Computed values

Within r2SCAN+rVV10 with HSE06 band edges, interstitial Cl in Rb2CdCl4 in I4/mmm is found to have a number of singly occupied orbitals in the +1 charge state of 0.00, a number of singly occupied orbitals in the 0 charge state of 1 and a number of singly occupied orbitals in the -1 charge state of 0.00.